Calculated properties

r2SCAN+rVV10 run on Zn9P2Se6 in Imm2, No. 44 finished: volume = 21.2 Å³ per atom
HSE06 run on BeTi(AsO4)2 in I-4, No. 82, neutral point defect V_O, O-rich finished: defect formation energy = 1.76 eV
r2SCAN run on lead indium telluride (Pb3InTe4) in Pm-3m, No. 221 finished: density = 7.62 g/cm³, energy above competing phases = 47 meV/atom, cohesive energy = 2.94 eV/atom, states at Fermi level = 0.23 per eV per atom
r2SCAN run on AuMo2N3 in P-6m2 finished: energy of formation = -0.36 eV per atom
HSE06 run on Si9N11 in P6/m, No. 175 finished: theoretical least direct gap = 4.13 eV
r2SCAN run on Sc3AsTe2 in C2/m finished: shear modulus = 45 GPa, Young's modulus = 111 GPa
r2SCAN+rVV10 run on Ni-Rh-Bi compound NiRhBi4 in P21/c, No. 14 finished: volume = 23.6 Å³ per atom
r2SCAN+rVV10 run on Cs-Ba-Ag-Au compound Cs2Ba4Ag2Au21 in C2/m, No. 12 finished: shear modulus = 14 GPa, Young's modulus = 38 GPa